Computed values

formula & symmetry & system & method & S (undoped, T = 900 K) [μV K⁻¹] \\
\hline
beta-Mg₂Si & - & temperature: 900, bands: hse06 & Boltzmann transport at a constant relaxation time (r2SCAN's bands fitted to HSE06's, with spin-orbit coupling) & -28 \\
stannite Cu₂HgGeTe₄ & I-42m & temperature: 900, bands: hse06 & Boltzmann transport at a constant relaxation time (r2SCAN's bands fitted to HSE06's, with spin-orbit coupling) & -106 \\